[r²SCAN, against HSE06's band edges] monoclinic KBiW2O8 (space group C2/c), Nb at the W position: classical capture barrier height in the configuration coordinate diagram = 0.58 eV